{"formula": "bare Ru(0001) as against amorphous SiO2 with 4.1 × 10¹⁴ OH/cm²", "case": "initial uptake of dicarbonyl(cyclopentadienyl)(ethyl)ruthenium after the inhibitor (dimethylamino)trimethylsilane (100 Pa; a layer with a one-molecule gap in each cell wherever it stays), precursor pressure of 10 Pa", "xc": "transition-state theory on rev-vdW-DF2//r2SCAN+rVV10 (no better than guessing on published processes)", "remark": "this method missed its lab check on sticking probabilities; first steps on ideal surfaces, not a film's selectivity; one patch of a glass that a learned potential made; the slab has a lower form; this approach missed its lab check on selectivity; uptake on Ru(0001) may be too high; uptake on SiO2 may be too high", "log10[uptake rate on Ru(0001) / uptake rate on SiO2] at 150 °C": 20.5, "log10[uptake rate on Ru(0001) / uptake rate on SiO2] at 250 °C": 17.3}